Computed values

We ran r2SCAN+D3(BJ) on YSe5 (Cmcm) and found that its formation energy is -0.76 eV/atom.